Calculated properties

[PBE0-D3(BJ)//ωB97X-D3(BJ)] product complex of the gas-phase ligand exchange Pt(CH3)2(cod) + Al(N(CH3)2)3 → Pt(N(CH3)2)(CH3)(cod) + Al(N(CH3)2)2(CH3), singlet; cod: 1,5-cyclooctadiene (remark: not checked against measurements): H − H(separated reactants) at 298 K = -46.5 kJ mol⁻¹